HgBr (space group R-3m) by optB86b-vdW → E_f -0.32 eV/atom; vs experiment: HgBr (tetragonal, I4/mmm): formation enthalpy -0.5361 eV/atom
Cs2PoBr6 (space group P-3m1) by DD-r2SCANH with spin-orbit coupling → energy by which the lowest direct gap exceeds the band gap with the DD-r2SCANH functional 0.30 eV
IBr5Cl4 (space group I4) by rev-vdW-DF2 → ρ_calc 3.18 g/cm3, decomposition energy ΔE_d (compound minus competing phases) 163 meV atom⁻¹, density of states at the Fermi level 0.86 per eV per atom
tarbuttite (zinc hydroxyphosphate) by r2SCAN → E_f -1.92 eV/atom
Al2BeTe4 (space group I-4) by G0W0 with spin-orbit coupling → calculated bandgap energy 2.73 eV
CsNaO (space group P4/nmm) by HSE06 → average volume per atom 22.4 Å^3/atom
SrO (strontium oxide) (space group P6_3/mmc) by optB86b-vdW → ρ_calc 5.11 g/cm3; vs experiment: SrO (cubic, Fm-3m): density 5.1 g/cm³ (298 K)
RaBaBi (space group P4/nmm) by r2SCAN+rVV10 → average volume per atom 46.4 Å^3/atom